Simulation summary

HSE06+D3 predicts that TlTmTe<sub>2</sub> (R-3m) (remark: 4f moments left out) has a total magnetic moment per atom of 0.0 μB/atom.
r2SCAN+rVV10 predicts that α-beryllium hydride has a total magnetic moment per atom of 0.0 μB/atom.
r2SCAN gives spinel MgRh<sub>2</sub>O<sub>4</sub> (Fd-3m) a total magnetic moment per atom of 0.0 μB/atom.
r2SCAN+rVV10 predicts that ZrTaTe4 (P-3m1) has a total magnetic moment per atom of 0.0 μB/atom.
r2SCAN+U gives YbMnO3 (Pnma) (remark: the magnetic order is undecided) a total magnetic moment per atom of 0.6 μB/atom.
r2SCAN predicts that ScNi<sub>2</sub>Si<sub>3</sub> (I4/mmm) (remark: the magnetic order is undecided) has a total magnetic moment per atom of 0.1 μB/atom.
r2SCAN+rVV10 predicts that Na2GaH5 (C2/c) has a total magnetic moment per atom of 0.0 μB/atom.
r2SCAN+rVV10 predicts that cubic perovskite RbSrCl3 has a total magnetic moment per atom of 0.0 μB/atom.
HSE06 gives orthorhombic CaVO3 (Pnma) a total magnetic moment per atom of 0.0 μB/atom.
r2SCAN+U+rVV10 gives Sr<sub>2</sub>Cu<sub>2</sub>O<sub>5</sub> (Pna2<sub>1</sub>) a total magnetic moment per atom of 0.0 μB/atom.
r2SCAN predicts that Ti<sub>8</sub>AlC<sub>4</sub> (I4/m) has a total magnetic moment per atom of 0.0 μB/atom.
r2SCAN predicts that Fe<sub>4</sub>Co<sub>5</sub> (I4/mmm) has a total magnetic moment per atom of 2.3 μB/atom.